With r²SCAN+D3(BJ), we obtain for a sheet of 1T-TiSSe (P3m1) (1 layer) a formation enthalpy of -1.36 eV per atom.
With LDA, we obtain for Nb2Ta2C5 (Cm, no. 8) (remark: doubtful: it includes the strain energy of another functional's geometry) a formation enthalpy of -0.10 eV per atom.